First-principles data

## delafossite copper indium oxide in R$\bar{3}$m, [1$\bar{1}$00]–[11$\bar{2}$0] shear strain: +4.5%
HISS results
remark: doubtful
harmonic mean of the directional hole effective masses: 1.990 mₑ

## Cd$_3$MgSe$_3$Te in Pmm2, +0.5% isotropic strain within the (001) plane
SOGGA results
mean atomic volume: 23 Å³/atom